{"compound": "third transition state in the aqueous cleavage of the Si-O bond of Si(OH)2-O in the ring Si(OH)2O(SiH2O)2 (a cluster model of strained SiO2) by H3PO4 with H3O⁺", "system": "3 further explicit waters, etchant at 1 mol/L, its parts already together, associative path; at this point: Si-O breaks and 2 H transfers", "method": "ωB97M-V/SMD//B3LYP-D4", "Si(central)–O(leaving) Wiberg index": 0.43, "IAO-derived charge of the silicon center [e]": 1.89, "IAO charge on the leaving O [e]": -0.90}
{"compound": "first transition state for wet H2PO4⁻ cleavage of the Si-O bond in Si(CH3)2(OH)-OSiH3, a low-k organosilicate cluster model, in water", "system": "3 further explicit waters, etchant at 1 mol/L, associative path; at this point: Si-O forms and H transfer", "method": "ωB97M-V/SMD//B3LYP-D4", "Si(central)–O(leaving) Wiberg index": 0.51, "IAO-derived charge of the silicon center [e]": 1.65, "IAO charge on the leaving O [e]": -1.02, "Wiberg index of the developing Si···O bond": 0.44}
{"compound": "TS1 (aqueous Si–O cleavage by H2PO4⁻, Si(OSiH3)3-OSiH3 cluster model of SiO2)", "system": "3 further explicit waters, etchant at 1 mol/L, associative path; at this point: Si-O forms", "method": "ωB97M-V/SMD//B3LYP-D4", "Si(central)–O(leaving) Wiberg index": 0.61, "IAO-derived charge of the silicon center [e]": 1.88, "IAO charge on the leaving O [e]": -1.00, "Wiberg index of the developing Si···O bond": 0.21}
{"compound": "second transition state in the aqueous cleavage of the Si-O bond of Si(CH=CH2)(CH3)2-OSiH3 (a cluster model of a silylated oxide or low-k film) by OH⁻", "system": "3 further explicit waters, etchant at 1 mol/L, associative path; at this point: Si-O breaks", "method": "ωB97M-V/SMD//B3LYP-D4", "Si(central)–O(leaving) Wiberg index": 0.22, "IAO-derived charge of the silicon center [e]": 1.51, "IAO charge on the leaving O [e]": -1.06}
{"compound": "second transition state in the aqueous cleavage of the Si-O bond of Si(OH)3-OB(OH)3⁻ (a cluster model of borosilicate glass) by water (helped by NH3)", "system": "3 further explicit waters, etchant at 1 mol/L, associative path; at this point: H transfer", "method": "ωB97M-V/SMD//B3LYP-D4", "Si(central)–O(leaving) Wiberg index": 0.49, "IAO-derived charge of the silicon center [e]": 1.85, "IAO charge on the leaving O [e]": -0.80}
{"compound": "first intermediate on the reaction path for Si–O cleavage by H2F3⁻(aq) in SiO2 modeled as the Si(OSiH3)3-OSiH3 cluster", "system": "3 further explicit waters, etchant at 1 mol/L, associative path; at this point: adduct", "method": "ωB97M-V/SMD//B3LYP-D4", "Si(central)–O(leaving) Wiberg index": 0.54, "IAO-derived charge of the silicon center [e]": 1.88, "IAO charge on the leaving O [e]": -1.00, "Wiberg bond index of the newly formed Si–F bond": 0.44}
{"compound": "the first transition state in the aqueous cleavage of the Si-O bond of Si(OH)3-OHf(OH)3 (a cluster model of a silicate of Hf) by water (helped by H3PO4)", "system": "3 further explicit waters, etchant at 1 mol/L, associative path; at this point: Si-O forms and 2 H transfers", "method": "ωB97M-V/SMD//B3LYP-D4", "Si(central)–O(leaving) Wiberg index": 0.66, "IAO-derived charge of the silicon center [e]": 1.86, "IAO charge on the leaving O [e]": -0.92, "Wiberg index of the developing Si···O bond": 0.51}